[r2SCAN, for the best-conducting or the mean polarisation] Mn6Si2B (space group P-62m, #189) (remark: above a zero of ε1 at 0.96 eV that is too damped to count): first plasmon energy Ep (best-conducting or mean polarisation) = 20.19 eV
[r2SCAN, for the best-conducting or the mean polarisation] Pd5SnTe2 (space group Pbam, #55) (remark: above a zero of ε1 at 2.66 eV that is too damped to count): first plasmon energy Ep (best-conducting or mean polarisation) = 15.90 eV
[r2SCAN, for the best-conducting or the mean polarisation] Mn3Al5 (space group P4/mmm, #123): first plasmon energy Ep (best-conducting or mean polarisation) = 17.27 eV
[r2SCAN, for the best-conducting or the mean polarisation] KTa2Te4 (space group C2/m, #12) (remark: above a zero of ε1 at 0.47 eV that is too damped to count): first plasmon energy Ep (best-conducting or mean polarisation) = 16.33 eV
[r2SCAN, for the best-conducting or the mean polarisation] Bi2Ru2O7 (space group Fd-3m) (remark: above a zero of ε1 at 0.24 eV that is too damped to count): first plasmon energy Ep (best-conducting or mean polarisation) = 10.35 eV
[r2SCAN+rVV10, for the best-conducting or the mean polarisation] Ba2SnBi2 (space group Immm, #71) (remark: above a zero of ε1 at 0.60 eV that is too damped to count): first plasmon energy Ep (best-conducting or mean polarisation) = 10.03 eV
[PBEsol, for the best-conducting or the mean polarisation] Ca2MgPd2 (space group Immm, #71), wavelength: 633, thickness: 10 (remark: above a zero of ε1 at 2.27 eV that is too damped to count): first plasmon energy Ep (best-conducting or mean polarisation) = 8.35 eV
[r2SCAN, for the best-conducting or the mean polarisation] MgZrGa2 (space group P4/mmm) (remark: above a zero of ε1 at 1.29 eV that is too damped to count): first plasmon energy Ep (best-conducting or mean polarisation) = 14.98 eV
[r2SCAN+rVV10, for the best-conducting or the mean polarisation] ScRh5 (space group Cmmm, #65): first plasmon energy Ep (best-conducting or mean polarisation) = 9.75 eV
[r2SCAN, for the best-conducting or the mean polarisation] ordered IrSn0.5Si0.5 (space group Pmmn, #59) (remark: above a zero of ε1 at 1.05 eV that is too damped to count): first plasmon energy Ep (best-conducting or mean polarisation) = 20.85 eV
[r2SCAN, for the best-conducting or the mean polarisation] ZrTaSb (space group Pnma, #62) (remark: above a zero of ε1 at 1.34 eV that is too damped to count): first plasmon energy Ep (best-conducting or mean polarisation) = 18.50 eV
[r2SCAN, for the best-conducting or the mean polarisation] perovskite calcium ruthenium trioxide, wavelength: 633, thickness: 10: first plasmon energy Ep (best-conducting or mean polarisation) = 1.36 eV
[r2SCAN, for the best-conducting or the mean polarisation] LaB2C2 (space group P4/mbm, #127): first plasmon energy Ep (best-conducting or mean polarisation) = 1.54 eV
[r2SCAN, for the best-conducting or the mean polarisation] La3Mn4Sn4 (space group Immm, #71) (remark: above a zero of ε1 at 0.18 eV that is too damped to count): first plasmon energy Ep (best-conducting or mean polarisation) = 13.03 eV
[r2SCAN, for the best-conducting or the mean polarisation] Fe5Ni3 (space group Cmmm, #65): first plasmon energy Ep (best-conducting or mean polarisation) = 6.91 eV
[PBEsol, for the best-conducting or the mean polarisation] ZrNbC2 (space group R-3m), wavelength: 633, thickness: 10 (remark: above a zero of ε1 at 1.63 eV that is too damped to count): first plasmon energy Ep (best-conducting or mean polarisation) = 16.52 eV